Simulation summary

r2SCAN meta-GGA gives cubic Ti₃Zn₂N (P4₁32) an incompressibility of 155 GPa.

r2SCAN meta-GGA predicts that orthorhombic La₂Co₂Ag (Cmmm) has a cell volume per atom of 22.7 Å3/atom.

PBEsol+DMFT at 600 K with a fixed double counting predicts that FeSiB (Cmcm) (double counting: fixed, bands: pbesol, kelvin: 600) has a proportion of states on the magnetic ions at the poorer edge of the DMFT band gap, defined as 0 if the gap is absent or set by a broad band of 0.00 % and a mean persistent Fe moment (DMFT) of 0.62 Bohr magnetons.

diffusion Monte Carlo on cohesion (with LDA's fixed nodes, against r²SCAN) gives CaAl2Si2-type BaMg2As2 (P-3m1) a cohesive energy correction ΔE_coh from diffusion quantum Monte Carlo of -0.10 eV per atom.

HSE06 hybrid DFT gives AlPSe2S2 (C2) a calculated band gap of 3.34 eV.

r2SCAN meta-GGA predicts that hexagonal Hf₃GaC₂ (P6₃/mmc) has a crystal density of 11.61 g/cm^3, an energy above the convex hull of competing phases of -8 meV/atom, an E_coh of 7.15 eV per atom and a density of states at the Fermi level of 0.20 per eV per atom.

r²SCAN+rVV10 gives tetragonal Ga₂SiSe (I4̄2d) (gap: HSE06, wavelength: 2000, thickness: 500) a calculated E_P at the smallest direct gap of 10.12 eV.

r²SCAN+rVV10 gives CdZn4Se5 (I-4m2) a cell volume per atom of 23.5 Å3/atom.

r2SCAN meta-GGA predicts that Th2Si3 (Imm2) has a formation energy of -0.62 eV per atom.

r2SCAN meta-GGA gives Y2Ru (I4/mcm) a formation energy of -0.30 eV per atom.

r2SCAN meta-GGA gives YZrFe4 (F-43m) a magnetic moment of 1.16 Bohr magnetons per atom.

r²SCAN+DMFT at 600 K with a fixed double counting gives hexagonal Nb₂Mn₃Co (P6₃/mmc) a proportion of states on the magnetic ions at the poorer edge of the DMFT band gap, defined as 0 if the gap is absent or set by a broad band of 0.00 %.

the RPA on the spins' coupling (on r²SCAN+U's orbitals) predicts that monoclinic potassium iron(III) pyrophosphate (P2₁/c) has an E_AFM − E_FM (RPA) of -6 meV per magnetic atom.

r²SCAN+rVV10 predicts that InGeSe (R-3m) has a calculated band gap of 0.40 eV.

r²SCAN+rVV10 gives RbSeS4 (P-1) a calculated band gap of 1.11 eV.

r2SCAN meta-GGA gives tetragonal Na₂Li (P4/nmm) a cell volume per atom of 32.0 Å3/atom.